Relaxed structures from a DFT study of O on N's site next to Ti on Al's site in AlN (P63mc)

They can include metastable forms and reference structures, such as a clean host or a free molecule. Learned potentials proposed many of the starting structures, and made any amorphous part.

A periodic cell (Al149N149OTi, charge +1, net moment 1 μB), relaxed in HSE06:
300
Lattice="15.5237 0 0 -7.7618 13.4439 0 0 0 14.9044" pbc="T T T"
Al -1.554 4.477 0.001
Al 1.552 4.477 0.001
Al -3.109 7.169 0.002
Al -0.001 7.173 0.015
Al 3.108 7.169 0.002
Al -1.552 9.859 0.009
Al 1.551 9.859 0.009
N -0.001 1.79 1.896
N 3.104 1.791 1.895
N 6.209 1.793 1.896
N 9.314 1.793 1.896
N 12.419 1.791 1.895
N -1.553 4.477 1.901
N 1.552 4.477 1.901
N 4.657 4.48 1.897
N 7.761 4.481 1.896
N 10.865 4.48 1.897
N -3.108 7.167 1.901
N -0.001 7.173 1.933
N 3.107 7.167 1.901
N 6.209 7.169 1.897
N 9.313 7.169 1.897
N -4.66 9.859 1.895
N -1.548 9.856 1.921
N 1.547 9.856 1.921
N 4.659 9.859 1.895
N 7.761 9.859 1.895
N -6.211 12.547 1.896
N -3.107 12.548 1.896
N 3.106 12.548 1.896
N 6.209 12.547 1.896
N -0.001 12.55 1.896
Al 1.552 0.894 2.48
Al 4.657 0.897 2.479
Al 7.761 0.9 2.481
Al 10.866 0.897 2.479
Al 13.97 0.894 2.48
Al -0.001 3.577 2.479
Al 3.109 3.579 2.478
Al 6.21 3.584 2.481
Al 9.312 3.584 2.481
Al 12.414 3.579 2.478
Al -1.565 6.264 2.474
Al 1.564 6.264 2.474
Al 4.663 6.27 2.481
Al 7.761 6.272 2.481
Al 10.86 6.27 2.481
Al -3.116 8.961 2.476
Al -0.001 8.967 2.506
Al 3.115 8.961 2.476
Al 6.212 8.962 2.479
Al 9.311 8.962 2.479
Al -4.66 11.652 2.48
Al -1.554 11.662 2.476
Al 1.553 11.662 2.476
Al 4.659 11.652 2.48
Al 7.761 11.65 2.48
N 1.553 0.894 4.379
N 4.657 0.899 4.377
N 7.761 0.898 4.381
N 10.865 0.899 4.377
N 13.97 0.894 4.379
N -0.001 3.58 4.379
N 3.108 3.58 4.378
N 6.21 3.585 4.38
N 9.313 3.585 4.38
N 12.414 3.58 4.378
N -1.562 6.262 4.386
N 1.56 6.262 4.386
N 4.658 6.272 4.383
N 7.761 6.272 4.38
N 10.865 6.272 4.383
N -3.119 8.958 4.374
N 3.117 8.958 4.374
N 6.212 8.96 4.377
N 9.31 8.96 4.377
N 7.761 11.65 4.379
N -4.658 11.65 4.38
N -1.554 11.662 4.374
N 1.553 11.662 4.374
N 4.657 11.65 4.38
N -0.001 8.951 4.476
Al -0.001 7.12 4.877
Al -1.598 9.884 4.941
Al 1.597 9.884 4.941
Al -0.001 1.783 4.963
Al 3.105 1.788 4.963
Al 6.209 1.794 4.965
Al 9.314 1.794 4.965
Al 12.418 1.788 4.963
Al -1.559 4.458 4.957
Al 1.558 4.458 4.957
Al 4.66 4.478 4.964
Al 7.761 4.481 4.965
Al 10.863 4.478 4.964
Al -3.116 7.171 4.957
Al 3.115 7.171 4.957
Al 6.213 7.17 4.964
Al 9.31 7.17 4.964
Al -4.672 9.861 4.964
Al 4.671 9.861 4.964
Al 7.761 9.859 4.964
Al -6.212 12.546 4.965
Al 6.211 12.546 4.965
Al -3.112 12.556 4.964
Al -0.001 12.554 4.964
Al 3.111 12.556 4.964
O -0.001 6.983 6.797
N -1.656 9.905 6.842
N 1.655 9.905 6.842
N -0.001 1.785 6.862
N 3.101 1.791 6.862
N 6.208 1.794 6.864
N 9.315 1.794 6.864
N 12.422 1.791 6.862
N -1.552 4.462 6.857
N 1.551 4.462 6.857
N 4.652 4.482 6.864
N 7.761 4.482 6.864
N 10.87 4.482 6.864
N -3.082 7.174 6.862
N 3.081 7.174 6.862
N 6.206 7.17 6.864
N 9.317 7.17 6.864
N -4.681 9.86 6.863
N 4.68 9.86 6.863
N 7.761 9.859 6.863
N -6.213 12.547 6.863
N -0.001 12.543 6.865
N 6.212 12.547 6.863
N -3.12 12.564 6.862
N 3.118 12.564 6.862
Ti -0.001 9.014 7.297
Al 1.552 0.891 7.451
Al 4.652 0.905 7.454
Al 7.761 0.902 7.452
Al 10.87 0.905 7.454
Al 13.971 0.891 7.451
Al -0.001 3.562 7.454
Al 3.112 3.571 7.453
Al 6.21 3.586 7.451
Al 9.312 3.586 7.451
Al 12.411 3.571 7.453
Al -1.605 6.208 7.464
Al 1.604 6.208 7.464
Al 4.661 6.271 7.451
Al 7.761 6.272 7.451
Al 10.862 6.271 7.451
Al -3.156 8.967 7.469
Al 3.155 8.967 7.469
Al 6.221 8.962 7.455
Al 9.301 8.962 7.455
Al -4.665 11.655 7.452
Al -1.575 11.692 7.461
Al 1.574 11.692 7.461
Al 4.664 11.655 7.452
Al 7.761 11.65 7.451
N 1.552 0.897 9.348
N 7.761 0.898 9.348
N 13.971 0.897 9.348
N -0.001 3.585 9.348
N 3.1 3.589 9.348
N 6.207 3.587 9.347
N 9.315 3.587 9.347
N 12.422 3.589 9.348
N -1.539 6.279 9.331
N 1.538 6.279 9.331
N 4.649 6.276 9.346
N 7.761 6.275 9.348
N 10.873 6.276 9.346
N -4.658 11.651 9.35
N -1.556 11.657 9.35
N 1.555 11.657 9.35
N 4.657 11.651 9.35
N 7.761 11.651 9.349
N 4.655 0.9 9.35
N 10.868 0.9 9.35
N -3.109 8.964 9.355
N -0.001 8.962 9.361
N 3.108 8.964 9.355
N 6.21 8.962 9.351
N 9.313 8.962 9.351
Al -0.001 1.788 9.938
Al 3.102 1.793 9.939
Al 6.209 1.795 9.936
Al 9.314 1.795 9.936
Al 12.42 1.793 9.939
Al -1.55 4.477 9.943
Al 1.549 4.477 9.943
Al 4.656 4.482 9.937
Al 7.761 4.482 9.935
Al 10.866 4.482 9.937
Al -3.105 7.174 9.942
Al 3.104 7.174 9.942
Al 6.209 7.17 9.937
Al 9.314 7.17 9.937
Al -4.663 9.862 9.945
Al -1.552 9.866 9.941
Al 1.551 9.866 9.941
Al 4.662 9.862 9.945
Al 7.761 9.86 9.939
Al -6.211 12.548 9.937
Al 6.21 12.548 9.937
Al -3.11 12.552 9.942
Al -0.001 12.551 9.941
Al 3.109 12.552 9.942
Al -0.001 7.182 9.954
N -0.001 1.795 11.834
N 3.103 1.795 11.834
N 6.209 1.793 11.833
N 9.314 1.793 11.833
N 12.419 1.795 11.834
N -1.552 4.486 11.835
N 1.551 4.486 11.835
N 4.655 4.482 11.832
N 7.761 4.482 11.832
N 10.867 4.482 11.832
N -3.099 7.169 11.836
N -0.001 7.168 11.844
N 3.098 7.169 11.836
N 6.207 7.169 11.833
N 9.315 7.169 11.833
N -4.657 9.858 11.839
N -1.553 9.86 11.838
N 1.552 9.86 11.838
N 4.656 9.858 11.839
N 7.761 9.859 11.835
N -6.21 12.548 11.833
N -3.105 12.548 11.837
N -0.001 12.547 11.837
N 3.104 12.548 11.837
N 6.209 12.548 11.833
Al 1.552 0.896 12.42
Al 4.657 0.898 12.42
Al 7.761 0.898 12.42
Al 10.866 0.898 12.42
Al 13.971 0.896 12.42
Al -0.001 3.584 12.423
Al 3.105 3.585 12.421
Al 6.209 3.586 12.419
Al 9.313 3.586 12.419
Al 12.417 3.585 12.421
Al -1.552 6.274 12.435
Al 1.551 6.274 12.435
Al 4.657 6.273 12.421
Al 7.761 6.273 12.419
Al 10.866 6.273 12.421
Al -3.105 8.964 12.426
Al -0.001 8.965 12.426
Al 3.103 8.964 12.426
Al 6.21 8.962 12.421
Al 9.313 8.962 12.421
Al -4.659 11.653 12.422
Al -1.554 11.653 12.426
Al 1.553 11.653 12.426
Al 4.658 11.653 12.422
Al 7.761 11.652 12.42
N 1.552 0.896 14.317
N 4.657 0.897 14.317
N 7.761 0.897 14.317
N 10.866 0.897 14.317
N 13.971 0.896 14.317
N -0.001 3.585 14.32
N 3.104 3.586 14.318
N 6.209 3.586 14.316
N 9.314 3.586 14.316
N 12.419 3.586 14.318
N -1.55 6.275 14.333
N 1.549 6.275 14.333
N 4.656 6.274 14.318
N 7.761 6.273 14.316
N 10.867 6.274 14.318
N -3.103 8.963 14.326
N -0.001 8.961 14.33
N 3.102 8.963 14.326
N 6.209 8.961 14.318
N 9.314 8.961 14.318
N -1.553 11.649 14.325
N 1.552 11.649 14.325
N -4.658 11.652 14.318
N 4.657 11.652 14.318
N 7.761 11.651 14.317
Al -0.001 1.789 14.902
Al 3.104 1.791 14.901
Al 6.209 1.793 14.902
Al 9.313 1.793 14.902
Al 12.418 1.791 14.901
Al 4.658 4.481 14.902
Al 7.761 4.481 14.902
Al 10.865 4.481 14.902
Al 6.21 7.169 14.902
Al 9.312 7.169 14.902
Al -4.661 9.86 14.902
Al 4.659 9.86 14.902
Al 7.761 9.859 14.902
Al -6.211 12.547 14.903
Al -3.108 12.549 14.902
Al 3.106 12.549 14.902
Al 6.21 12.547 14.903
Al -0.001 12.551 14.903

A periodic cell (Al149N149OTi, net moment 2 μB), relaxed in HSE06:
300
Lattice="15.5237 0 0 -7.7618 13.4439 0 0 0 14.9044" pbc="T T T"
Al -0.005 1.79 0.001
Al 3.109 1.787 0
Al 12.418 1.793 -0.001
Al 1.553 4.43 0.003
Al -1.553 4.481 -0.001
Al 10.866 4.481 -0.001
Al -3.109 7.168 0.001
Al -0.044 7.197 0.003
Al -4.654 9.86 0
Al -1.556 9.866 0
Al -6.207 12.55 0
N 1.548 4.286 1.85
N -0.172 7.264 1.85
O 3.378 7.328 1.808
N -0.019 1.757 1.896
N 3.124 1.759 1.895
N 6.209 1.795 1.897
N 9.312 1.791 1.896
N 12.413 1.788 1.898
N -1.558 4.478 1.899
N 4.644 4.5 1.895
N 7.759 4.483 1.898
N 10.86 4.479 1.898
N -3.145 7.172 1.896
N 6.245 7.181 1.891
N 9.313 7.173 1.895
N 1.561 9.839 1.895
N -4.659 9.863 1.896
N -1.572 9.893 1.895
N 4.685 9.885 1.891
N 7.772 9.865 1.895
N -6.207 12.545 1.896
N -3.104 12.548 1.896
N 0.002 12.547 1.897
N 3.104 12.545 1.898
N 6.211 12.546 1.895
Ti 1.565 6.282 2.331
Al 1.551 0.894 2.48
Al 4.664 0.886 2.488
Al 7.762 0.897 2.484
Al 10.863 0.896 2.484
Al 13.962 0.887 2.487
Al -0.014 3.547 2.488
Al 3.103 3.543 2.486
Al 6.208 3.585 2.483
Al 9.312 3.582 2.484
Al 12.415 3.583 2.484
Al -1.593 6.281 2.488
Al 4.743 6.271 2.489
Al 7.781 6.273 2.486
Al 10.854 6.271 2.487
Al -3.108 8.964 2.48
Al -0.038 8.983 2.486
Al 3.145 9.039 2.489
Al 6.23 8.975 2.484
Al 9.32 8.965 2.483
Al -4.655 11.653 2.483
Al -1.559 11.663 2.488
Al 1.551 11.651 2.483
Al 4.666 11.669 2.486
Al 7.766 11.656 2.483
N 1.551 0.895 4.382
N 4.659 0.895 4.386
N 7.761 0.896 4.381
N 10.863 0.893 4.382
N 13.966 0.891 4.386
N -0.009 3.576 4.387
N 3.106 3.579 4.384
N 6.204 3.589 4.38
N 9.31 3.584 4.382
N 12.414 3.582 4.383
N -1.565 6.271 4.387
N 4.651 6.285 4.362
N 7.759 6.275 4.383
N 10.859 6.272 4.386
N -3.106 8.963 4.382
N -0.005 8.968 4.384
N 3.112 8.953 4.362
N 6.212 8.964 4.38
N 9.314 8.962 4.382
N 1.553 11.645 4.38
N 4.656 11.649 4.383
N -4.657 11.652 4.382
N -1.553 11.654 4.386
N 7.761 11.652 4.382
N 1.556 6.276 4.474
Al -0.003 1.79 4.971
Al 3.104 1.791 4.971
Al 6.208 1.793 4.968
Al 9.312 1.792 4.968
Al 12.416 1.791 4.969
Al -1.554 4.481 4.969
Al 1.546 4.487 4.967
Al 4.647 4.482 4.967
Al 7.759 4.481 4.969
Al 10.864 4.48 4.969
Al -3.109 7.17 4.971
Al 0.001 7.162 4.967
Al 3.09 7.162 4.988
Al 6.21 7.175 4.972
Al 9.313 7.171 4.972
Al -4.656 9.859 4.967
Al -1.555 9.859 4.971
Al 1.548 9.85 4.967
Al 4.661 9.858 4.972
Al 7.765 9.861 4.969
Al -6.209 12.549 4.967
Al -3.105 12.548 4.971
Al 0 12.546 4.968
Al 3.103 12.546 4.969
Al 6.209 12.546 4.972
N -0.002 1.788 6.869
N 3.105 1.791 6.869
N 6.209 1.794 6.865
N 9.313 1.792 6.865
N 12.416 1.791 6.866
N -1.555 4.48 6.87
N 1.551 4.469 6.876
N 4.656 4.488 6.866
N 7.76 4.482 6.866
N 10.863 4.48 6.866
N -3.11 7.171 6.869
N -0.011 7.176 6.876
N 3.118 7.178 6.884
N 6.208 7.17 6.867
N 9.311 7.171 6.868
N -4.659 9.859 6.865
N -1.554 9.861 6.869
N 1.557 9.855 6.866
N 4.656 9.858 6.867
N 7.761 9.859 6.866
N -6.21 12.547 6.865
N -3.105 12.548 6.868
N 0.001 12.547 6.865
N 3.104 12.547 6.866
N 6.208 12.545 6.868
Al 1.549 6.272 7.433
Al 1.552 0.895 7.451
Al 4.657 0.896 7.452
Al 7.761 0.896 7.451
Al 10.865 0.896 7.452
Al 13.969 0.895 7.451
Al -0.001 3.583 7.454
Al 3.102 3.585 7.454
Al 6.207 3.586 7.45
Al 9.313 3.584 7.452
Al 12.417 3.584 7.45
Al -1.555 6.275 7.454
Al 4.658 6.276 7.465
Al 7.761 6.273 7.453
Al 10.865 6.273 7.451
Al -3.106 8.963 7.451
Al -0.002 8.961 7.454
Al 3.106 8.963 7.465
Al 6.21 8.963 7.454
Al 9.315 8.963 7.452
Al 1.552 11.649 7.45
Al -4.658 11.651 7.451
Al -1.553 11.652 7.452
Al 4.656 11.652 7.453
Al 7.762 11.652 7.452
N 1.552 0.895 9.348
N 4.658 0.896 9.349
N 7.762 0.896 9.349
N 10.865 0.896 9.349
N 13.969 0.896 9.349
N 6.209 3.585 9.348
N 9.313 3.585 9.349
N 12.416 3.584 9.347
N 1.554 6.275 9.347
N 10.865 6.273 9.349
N -3.106 8.964 9.348
N 9.314 8.963 9.349
N -4.658 11.652 9.349
N -1.552 11.653 9.349
N 1.552 11.652 9.348
N 7.762 11.652 9.349
N 0 3.585 9.354
N 3.106 3.586 9.356
N -1.553 6.274 9.354
N 4.657 6.275 9.363
N 7.761 6.274 9.35
N 0.001 8.963 9.356
N 3.106 8.963 9.363
N 6.21 8.963 9.352
N 4.656 11.651 9.35
Al 0 1.791 9.933
Al 3.104 1.791 9.933
Al 6.209 1.793 9.934
Al 9.314 1.792 9.935
Al 12.418 1.793 9.934
Al -1.555 4.48 9.931
Al 1.551 4.486 9.937
Al 4.659 4.479 9.937
Al 7.762 4.481 9.935
Al 10.866 4.481 9.934
Al -3.106 7.171 9.933
Al 0.003 7.167 9.937
Al 3.099 7.167 9.944
Al 6.212 7.171 9.938
Al 9.315 7.171 9.934
Al -4.657 9.86 9.935
Al -1.554 9.86 9.933
Al 1.551 9.862 9.937
Al 4.659 9.861 9.938
Al 7.764 9.86 9.935
Al -6.209 12.548 9.935
Al -3.105 12.548 9.933
Al 0 12.548 9.934
Al 3.104 12.548 9.935
Al 6.21 12.549 9.934
N 0 1.79 11.828
N 3.105 1.79 11.828
N 6.21 1.793 11.832
N 9.314 1.793 11.833
N 12.418 1.792 11.832
N -1.557 4.479 11.825
N 1.552 4.488 11.845
N 4.662 4.481 11.833
N 7.762 4.481 11.833
N 10.865 4.481 11.832
N -3.107 7.172 11.828
N 0.006 7.167 11.845
N 6.213 7.172 11.837
N 9.315 7.172 11.831
N -4.656 9.86 11.833
N -1.555 9.861 11.828
N 1.554 9.863 11.833
N 4.661 9.861 11.837
N 7.764 9.861 11.833
N -6.208 12.548 11.833
N -3.105 12.548 11.83
N 0.001 12.548 11.832
N 3.104 12.549 11.833
N 6.211 12.548 11.831
N 3.101 7.168 11.858
Al 1.552 0.897 12.419
Al 4.657 0.896 12.417
Al 7.762 0.896 12.419
Al 10.867 0.898 12.419
Al 13.971 0.898 12.417
Al -0.007 3.582 12.412
Al 3.108 3.581 12.411
Al 6.212 3.583 12.42
Al 9.315 3.585 12.419
Al 12.418 3.585 12.419
Al -1.559 6.27 12.412
Al 4.666 6.27 12.413
Al 7.767 6.273 12.416
Al 10.867 6.274 12.417
Al -3.104 8.962 12.419
Al -0.002 8.968 12.411
Al 3.106 8.972 12.413
Al 6.215 8.966 12.418
Al 9.317 8.963 12.418
Al -4.656 11.652 12.419
Al -1.553 11.652 12.417
Al 1.552 11.655 12.42
Al 4.659 11.657 12.416
Al 7.764 11.654 12.418
Al 1.548 6.271 12.454
N 1.552 0.898 14.317
N 4.661 0.894 14.312
N 7.762 0.897 14.317
N 10.865 0.896 14.317
N 13.968 0.895 14.313
N -0.013 3.578 14.3
N 3.119 3.575 14.299
N 6.211 3.586 14.32
N 9.313 3.584 14.317
N 12.416 3.583 14.317
N -1.566 6.267 14.299
N 4.672 6.274 14.319
N 7.769 6.272 14.313
N 10.864 6.272 14.312
N -3.104 8.962 14.317
N -0.001 8.981 14.299
N 3.112 8.975 14.319
N 6.215 8.966 14.317
N 9.317 8.963 14.316
N -4.656 11.652 14.316
N -1.553 11.656 14.312
N 1.554 11.653 14.32
N 4.659 11.659 14.313
N 7.763 11.654 14.316
N 1.56 6.279 14.403
Al 3.141 7.191 14.847
Al 6.209 1.791 14.902
Al 9.314 1.793 14.903
Al 4.654 4.476 14.896
Al 7.764 4.481 14.903
Al 6.23 7.175 14.896
Al 9.32 7.171 14.902
Al 1.546 9.859 14.896
Al 4.671 9.874 14.896
Al 7.77 9.864 14.902
Al -3.104 12.549 14.903
Al -0.002 12.548 14.902
Al 3.105 12.55 14.903
Al 6.212 12.552 14.902

A periodic cell (Al149N149OTi, charge -1, net moment 3 μB), relaxed in HSE06:
300
Lattice="15.5237 0 0 -7.7618 13.4439 0 0 0 14.9044" pbc="T T T"
Al -0.004 1.796 0.004
Al 3.109 1.799 0.018
Al 6.21 1.792 0.001
Al 9.314 1.793 0
Al 12.42 1.795 0.001
Al -1.55 4.481 0
Al 7.76 4.478 0.002
Al 10.866 4.481 0.002
Al -3.107 7.166 0.008
Al -0.028 7.187 0.025
Al 6.205 7.163 0.02
Al 9.31 7.168 0.006
Al -4.657 9.859 0.005
Al -1.553 9.861 0.006
Al 7.761 9.858 0.005
Al -0.002 12.549 0
Al -6.208 12.553 0.006
Al -3.105 12.551 0.004
Al 3.105 12.551 -0.001
Al 6.211 12.554 0
O 3.377 7.474 1.73
N 1.501 4.232 1.811
N -0.029 1.747 1.897
N 3.127 1.782 1.909
N 6.225 1.774 1.899
N 9.315 1.791 1.899
N 12.413 1.79 1.9
N 4.719 4.43 1.865
N -1.568 4.477 1.898
N 7.775 4.476 1.899
N 10.862 4.479 1.9
N 6.178 7.149 1.915
N -3.137 7.168 1.901
N -0.119 7.241 1.872
N 9.297 7.168 1.902
N -4.662 9.859 1.901
N -1.566 9.884 1.9
N 1.553 9.862 1.891
N 4.69 9.915 1.892
N 7.761 9.855 1.901
N -6.208 12.547 1.901
N -3.105 12.548 1.9
N 0.002 12.546 1.898
N 3.104 12.551 1.9
N 6.213 12.55 1.896
Ti 1.725 6.213 2.319
Al 1.559 0.91 2.48
Al 4.66 0.897 2.488
Al 7.768 0.89 2.487
Al 10.864 0.899 2.486
Al 13.962 0.886 2.49
Al -0.029 3.539 2.487
Al 3.103 3.633 2.491
Al 6.233 3.565 2.485
Al 9.317 3.583 2.487
Al 12.415 3.587 2.486
Al 4.575 6.209 2.504
Al -1.562 6.282 2.489
Al 7.74 6.268 2.488
Al 10.851 6.272 2.487
Al -3.105 8.96 2.483
Al -0.022 8.962 2.489
Al 6.206 8.951 2.484
Al 9.312 8.96 2.486
Al 3.141 9.082 2.489
Al -4.657 11.653 2.485
Al -1.558 11.659 2.488
Al 1.548 11.656 2.484
Al 4.67 11.679 2.49
Al 7.763 11.652 2.483
N 1.551 0.894 4.384
N 4.663 0.891 4.389
N 7.766 0.892 4.386
N 10.865 0.894 4.385
N 13.965 0.891 4.39
N -0.01 3.575 4.388
N 3.113 3.572 4.402
N 6.215 3.58 4.387
N 9.315 3.582 4.386
N 12.415 3.583 4.386
N -1.57 6.273 4.39
N 4.676 6.279 4.406
N 7.765 6.272 4.388
N 10.859 6.272 4.387
N -3.108 8.964 4.385
N -0.008 8.975 4.389
N 3.113 8.959 4.362
N 6.212 8.965 4.385
N 9.313 8.962 4.385
N 1.555 11.646 4.383
N -4.657 11.651 4.384
N -1.553 11.655 4.387
N 4.657 11.653 4.388
N 7.761 11.651 4.383
N 1.533 6.285 4.522
Al 0 1.792 4.97
Al 3.106 1.792 4.966
Al 6.21 1.79 4.97
Al 9.314 1.792 4.97
Al 12.418 1.793 4.97
Al -1.549 4.484 4.968
Al 1.555 4.498 4.953
Al 4.652 4.482 4.97
Al 7.761 4.481 4.97
Al 10.866 4.481 4.97
Al 3.088 7.144 4.964
Al -3.109 7.169 4.969
Al -0.004 7.168 4.968
Al 6.214 7.171 4.972
Al 9.312 7.169 4.97
Al 1.55 9.846 4.967
Al -4.658 9.859 4.968
Al -1.555 9.86 4.97
Al 4.661 9.856 4.972
Al 7.762 9.86 4.968
Al -6.21 12.55 4.965
Al -3.105 12.548 4.97
Al 0.001 12.544 4.97
Al 3.104 12.546 4.97
Al 6.211 12.547 4.974
N -0.003 1.786 6.87
N 3.106 1.784 6.87
N 6.212 1.79 6.869
N 9.314 1.792 6.868
N 12.417 1.791 6.868
N -1.556 4.481 6.871
N 1.55 4.463 6.877
N 4.661 4.481 6.874
N 7.764 4.481 6.869
N 10.865 4.481 6.869
N -3.113 7.172 6.87
N -0.023 7.182 6.884
N 3.121 7.182 6.881
N 6.218 7.174 6.874
N 9.314 7.171 6.869
N -4.659 9.859 6.868
N -1.557 9.863 6.87
N 1.556 9.857 6.867
N 4.658 9.861 6.869
N 7.763 9.86 6.867
N -6.21 12.545 6.865
N -3.106 12.545 6.869
N 0.001 12.546 6.868
N 3.104 12.548 6.868
N 6.21 12.546 6.87
Al 1.553 0.895 7.449
Al 0.001 3.584 7.45
Al 3.101 3.582 7.446
Al 1.549 6.274 7.407
Al 4.657 0.894 7.45
Al 7.762 0.895 7.452
Al 10.866 0.896 7.453
Al 13.97 0.896 7.451
Al 6.21 3.584 7.45
Al 9.314 3.585 7.453
Al 12.419 3.585 7.45
Al -1.557 6.276 7.453
Al 4.66 6.277 7.45
Al 7.763 6.274 7.454
Al 10.864 6.274 7.453
Al -3.107 8.963 7.452
Al -0.005 8.962 7.454
Al 3.107 8.959 7.459
Al 6.211 8.963 7.453
Al 9.314 8.963 7.453
Al 1.553 11.649 7.45
Al -4.658 11.651 7.452
Al -1.554 11.652 7.453
Al 4.657 11.652 7.452
Al 7.763 11.651 7.453
N 1.552 0.893 9.346
N 4.659 0.894 9.348
N 7.763 0.895 9.35
N 13.969 0.895 9.349
N 3.106 3.583 9.35
N 6.213 3.583 9.348
N 12.415 3.584 9.348
N 1.552 6.276 9.332
N 1.552 11.654 9.347
N 4.657 11.653 9.35
N 10.866 0.896 9.35
N -0.003 3.583 9.352
N 9.315 3.584 9.35
N -1.558 6.275 9.354
N 4.659 6.275 9.354
N 7.764 6.274 9.351
N 10.864 6.274 9.352
N -3.107 8.964 9.351
N -0.002 8.967 9.354
N 3.106 8.966 9.359
N 6.211 8.965 9.351
N 9.313 8.963 9.352
N -4.658 11.651 9.351
N -1.553 11.653 9.351
N 7.763 11.651 9.352
Al 0.001 1.791 9.93
Al 3.104 1.791 9.929
Al 6.209 1.791 9.933
Al 9.314 1.793 9.936
Al 12.418 1.793 9.935
Al -1.556 4.481 9.93
Al 1.552 4.488 9.925
Al 4.659 4.48 9.927
Al 7.763 4.481 9.935
Al 10.866 4.481 9.936
Al -3.107 7.171 9.937
Al 0.004 7.167 9.927
Al 3.098 7.165 9.93
Al 6.211 7.171 9.933
Al 9.313 7.17 9.939
Al -4.658 9.859 9.939
Al -1.555 9.859 9.936
Al 1.55 9.862 9.932
Al 4.66 9.861 9.935
Al 7.762 9.86 9.939
Al -6.209 12.549 9.938
Al -3.106 12.548 9.937
Al -0.001 12.548 9.935
Al 3.104 12.548 9.935
Al 6.21 12.549 9.935
N 0.001 1.787 11.824
N 3.105 1.787 11.823
N 6.21 1.789 11.829
N 9.314 1.793 11.833
N 12.418 1.793 11.831
N -1.56 4.482 11.821
N 1.551 4.488 11.832
N 4.663 4.48 11.821
N 7.764 4.483 11.831
N 10.865 4.482 11.833
N -3.109 7.172 11.833
N 0.003 7.168 11.834
N 3.1 7.17 11.842
N 6.212 7.172 11.83
N 9.313 7.171 11.836
N -4.658 9.859 11.836
N -1.557 9.86 11.831
N 1.549 9.866 11.825
N 4.663 9.864 11.83
N 7.762 9.859 11.837
N -6.209 12.548 11.836
N -3.106 12.547 11.834
N -0.001 12.548 11.832
N 3.104 12.55 11.832
N 6.211 12.549 11.831
Al 1.554 0.9 12.423
Al 4.655 0.897 12.421
Al 7.761 0.897 12.42
Al 10.867 0.898 12.42
Al 13.973 0.899 12.418
Al -0.008 3.583 12.403
Al 3.109 3.581 12.404
Al 6.212 3.582 12.414
Al 9.314 3.586 12.421
Al 12.419 3.587 12.421
Al -1.555 6.272 12.416
Al 1.547 6.272 12.444
Al 4.663 6.268 12.407
Al 7.76 6.274 12.424
Al 10.866 6.274 12.423
Al -3.105 8.962 12.424
Al -0.002 8.964 12.414
Al 3.104 8.975 12.399
Al 6.21 8.961 12.424
Al 9.314 8.963 12.424
Al -4.657 11.652 12.424
Al -1.554 11.652 12.421
Al 1.551 11.655 12.419
Al 4.659 11.656 12.417
Al 7.763 11.653 12.423
N 1.554 0.9 14.321
N 4.659 0.895 14.316
N 7.764 0.895 14.316
N 10.866 0.898 14.317
N 13.967 0.896 14.312
N -0.021 3.575 14.281
N 3.121 3.573 14.284
N 6.22 3.579 14.302
N 9.315 3.584 14.317
N 12.414 3.585 14.317
N -1.562 6.27 14.305
N 4.666 6.269 14.302
N 7.758 6.273 14.321
N 10.861 6.273 14.318
N -3.105 8.962 14.321
N -0.001 8.976 14.302
N 3.107 8.99 14.289
N 6.208 8.959 14.323
N 9.313 8.962 14.321
N -4.657 11.651 14.321
N -1.554 11.654 14.316
N 1.553 11.658 14.316
N 4.659 11.662 14.311
N 7.762 11.651 14.321
N 1.556 6.28 14.377
Al 3.138 7.2 14.833
Al 1.552 4.429 14.893
Al 4.658 4.469 14.897
Al 1.547 9.862 14.893
Al 4.663 9.874 14.899
